Calculated properties

## InGaZnO4 (amorphous), O atom (bonded to 2 In, 1 Ga and 1 Zn; 3.44 Å from the defect) at an O vacancy holding one H (charge -1; as H on metal; the missing O was bonded to 3 In and 1 Ga; nearest metals Ga at 1.5 Å, Zn at 1.9 Å, Ga at 2.2 Å, Zn at 3.2 Å and Ga at 3.3 Å)
r2SCAN results
remark: such values missed their lab check; a learned potential made the glass; metals trap two of the electrons, and in HSE06 such forms are almost never as stable as charge +1
C_Q(¹⁷O): 2.02 MHz
asymmetry parameter η of the electric field gradient tensor: 0.62